Calculated properties

Task: estimate the PBEsol+U result for a (101̄1)-oriented ilmenite NiTiO₃ surface (space group R3̄) (thickness t = 8.4 Å) (remark: doubtful: it includes the strain energy of another functional's geometry).
Answer: γ_surf 1.38 J/m2

Task: estimate the LDA result for the (100) surface of GaAl2As3 (space group Imm2) (4.1 Å film) (remark: doubtful: it includes the strain energy of another functional's geometry).
Answer: γ_surf 0.75 J/m2

Task: estimate the r²SCAN+SOC result for a (001)-oriented Hf₂ZrMoPb₂ surface (space group Immm) (thickness t = 22.7 Å) (remark: doubtful: it includes the strain energy of another functional's geometry).
Answer: γ_surf 0.60 J/m2

Q: What does PBEsol give for a (010)-oriented CoNiGeSi surface (space group Pmc2₁) (thickness t = 17.7 Å) (remark: doubtful: it includes the strain energy of another functional's geometry)?
A: The γ_surf is 2.16 J/m2.

Q: What does PET-OMat-S (machine-learned potential) give for a (110)-oriented MoCoSi surface (space group F4̄3m) (thickness t = 5.9 Å)?
A: The γ_surf is 1.94 J/m2.

Task: estimate the PET-MAD-S 1.6 (machine-learned potential) result for the (311) surface of Ru (space group Fm-3m) (11.5 Å film).
Answer: γ_surf 3.00 J/m2

Task: estimate the PBEsol result for a (100)-oriented Rb₂S₃ surface (space group Cmc2₁) (thickness t = 11.0 Å).
Answer: γ_surf 0.24 J/m2

Q: What does SevenNet-0 (machine-learned potential) give for the (11-20) surface of Zn2AsBr (space group R3m) (6.1 Å film)?
A: The γ_surf is 0.16 J/m2.

Q: What does r2SCAN give for a (0001)-oriented ω-Zr surface (space group P6/mmm) (thickness t = 14.7 Å) (remark: doubtful: it includes the strain energy of another functional's geometry)?
A: The γ_surf is 2.18 J/m2.
Experiment gives Zr (α (hcp), P63/mmc) a mean surface energy of 1.9 J/m².

Q: What does r2SCAN give for a (100)-oriented CdBiS₂Br surface (space group C2/m) (thickness t = 19.9 Å)?
A: The γ_surf is 0.40 J/m2.

Task: estimate the PBEsol result for the (11-20) surface of In2Ga2AlP5 (space group R3m) (6.0 Å film).
Answer: γ_surf 0.81 J/m2

Task: estimate the PET-MAD-S 1.6 (machine-learned potential) result for a (112̄0)-oriented GaBP₂ surface (space group P3m1) (thickness t = 5.3 Å).
Answer: γ_surf 0.80 J/m2

Task: estimate the r2SCAN result for a (101̄0)-oriented SnO₂ surface (space group P3₁21) (thickness t = 7.6 Å) (remark: doubtful: it includes the strain energy of another functional's geometry).
Answer: γ_surf 0.81 J/m2

Q: What does SevenNet-0+D3(BJ) (machine-learned potential) give for a (112̄0)-oriented Cs₂HF surface (space group R3̄m) (thickness t = 8.6 Å)?
A: The γ_surf is 0.27 J/m2.

Q: What does PBEsol give for the (010) surface of Ge2NPO (space group Cc) (6.2 Å film)?
A: The γ_surf is 0.72 J/m2.

Task: estimate the PBEsol result for a (112̄0)-oriented SnGeSSe surface (space group R3m) (thickness t = 8.0 Å).
Answer: γ_surf 0.27 J/m2